Calculated properties

Compound & Symmetry & System & Method & Electronic density of states near the Fermi level (within about 0.2 eV) [states/eV per atom] \\
\hline
Y$_{3}$PtZn$_{3}$Si$_{2}$ & - & slab cut parallel to the (10$\bar{1}$0) plane, with a thickness of about 12 Å, orientation given in the ordered crystal's own axes & AM05 & 0.495 \\
PtCu2 & P-3m1 & (10-10) surface, 9.2 Å film & HSE12s & 0.317 \\